Computed values

| compound | space group | theory | result |
|---|---|---|---|
| Pd₅HgP | No. 123 | r2SCAN | DOS(EF) (with SOC) 0.35 per eV per atom |
| YRh2Sb | P21/m | r2SCAN | DOS(EF) (with SOC) 0.46 per eV per atom |
| TaNbGaC | No. 187 | r2SCAN | DOS(EF) (with SOC) 0.41 per eV per atom |
| MgRuPtGa | No. 216 | r2SCAN | DOS(EF) (with SOC) 0.30 per eV per atom |
| Pd₄Au₃Al₂ | No. 12 | r2SCAN | DOS(EF) (with SOC) 0.32 per eV per atom |
| Ba2Pt3In5 | Ibam | r2SCAN | DOS(EF) (with SOC) 0.54 per eV per atom |
| Hf₃Re₂Tl | No. 123 | r2SCAN | DOS(EF) (with SOC) 0.46 per eV per atom |
| Y₅Sb₄P | No. 139 | r2SCAN+rVV10 | DOS(EF) (with SOC) 0.12 per eV per atom |
| Zr₂W₂C₃ | No. 12 | r2SCAN | DOS(EF) (with SOC) 0.37 per eV per atom; cohesive energy including spin-orbit coupling 7.61 eV atom⁻¹ |
| Hf₂MoNi | No. 225 | r2SCAN | DOS(EF) (with SOC) 0.48 per eV per atom |
| HfRh₃Ga₂ | No. 164 | r2SCAN | DOS(EF) (with SOC) 0.69 per eV per atom |
| Sc₄Pt₂Cu | No. 166 | r2SCAN | DOS(EF) (with SOC) 0.68 per eV per atom; cohesive energy including spin-orbit coupling 5.21 eV atom⁻¹ |
| Hf₂Zr₂C₃O | No. 166 | r2SCAN | DOS(EF) (with SOC) 0.30 per eV per atom; cohesive energy including spin-orbit coupling 7.63 eV atom⁻¹ |
| Nb6GaSn | Pm-3 | r2SCAN | DOS(EF) (with SOC) 1.19 per eV per atom |
| Hf₃Co₂Zn₃ | No. 189 | r2SCAN | DOS(EF) (with SOC) 0.62 per eV per atom; cohesive energy including spin-orbit coupling 4.24 eV atom⁻¹ |
| WRh₄Pt₄ | No. 139 | r2SCAN | DOS(EF) (with SOC) 0.94 per eV per atom; cohesive energy including spin-orbit coupling 5.67 eV atom⁻¹ |
| CuCr₂PuO₈ | No. 65 | r2SCAN+U | DOS(EF) (with SOC) 0.37 per eV per atom |
| Ta₂V₃Si₄ | No. 14 | r2SCAN | DOS(EF) (with SOC) 0.62 per eV per atom; cohesive energy including spin-orbit coupling 5.88 eV atom⁻¹ |
| Y₃AuZn | No. 63 | r2SCAN | DOS(EF) (with SOC) 0.66 per eV per atom |
| Mn₂PaSe₆ | No. 12 | r2SCAN+rVV10 | DOS(EF) (with SOC) 0.47 per eV per atom |
| Sc₄PtCu₃ | No. 123 | r2SCAN | DOS(EF) (with SOC) 0.64 per eV per atom; cohesive energy including spin-orbit coupling 4.66 eV atom⁻¹ |
| Ba₃ZnTe₂O₉ | No. 164 | r2SCAN | DOS(EF) (with SOC) 0.018 per eV per atom |
| Y₈AuAs₃Te₄ | No. 166 | r2SCAN+rVV10 | DOS(EF) (with SOC) 0.50 per eV per atom |
| MgHf₂N₃ | No. 62 | r2SCAN | DOS(EF) (with SOC) 0.15 per eV per atom; cohesive energy including spin-orbit coupling 6.46 eV atom⁻¹ |
| FeRhPt₂ | No. 123 | r2SCAN | DOS(EF) (with SOC) 0.71 per eV per atom; cohesive energy including spin-orbit coupling 5.22 eV atom⁻¹ |
| YPtAu2 | I-4m2 | r2SCAN | DOS(EF) (with SOC) 0.30 per eV per atom |
| NiPdPt₄ | No. 123 | r2SCAN | DOS(EF) (with SOC) 1.18 per eV per atom |
| NbIr₅Ga₄ | No. 123 | r2SCAN | DOS(EF) (with SOC) 0.24 per eV per atom |
| TaCu₅Zn₄ | No. 123 | r2SCAN | DOS(EF) (with SOC) 0.36 per eV per atom; cohesive energy including spin-orbit coupling 3.36 eV atom⁻¹ |
| YHg₃ | No. 194 | r2SCAN | DOS(EF) (with SOC) 0.51 per eV per atom |
| RbKAg₂Po₂ | No. 164 | r2SCAN+rVV10 | DOS(EF) (with SOC) 0.001 per eV per atom |
| Y₂Zn₃Sn | No. 25 | r2SCAN | DOS(EF) (with SOC) 0.62 per eV per atom |